Computed values

gas-phase conversion of Ta(NH2)2Br3 to Ta(NH2)3Br2 via protonolysis by NH3 with release of HBr | PBE0-D3(BJ)//ωB97X-D3(BJ) (remark: the same calculation in ωB97M-V missed its lab check on activation energies; the saddle lies below the separated products) | ΔH‡ (298 K, singlet path, vs. separated reactants): 16.5 kJ/mol